Simulation summary

| Crystal | Symmetry | Functional | Absorption of a small sphere in water (400 to 700 nm) [μm²/μm³] | Absorption of a small sphere in water (700 to 1350 nm) [μm²/μm³] |
|---|---|---|---|---|
| Cs2Au3Sb4 | Fmmm | r2SCAN+rVV10 | 12 | 5.7 |